First-principles data

Q: What does revPBE give for the (111) facet of Co1 Cu3 in Pm-3m, No. 221 (8.2 Å thick)?
A: The magnetic moment is 0.36 μB per atom.

Q: What does PBE give for the (10-10) facet of iron monosilicide in P63/mmc, No. 194 (4.8 Å thick) (remark: doubtful)?
A: The magnetic moment is 0.36 μB per atom.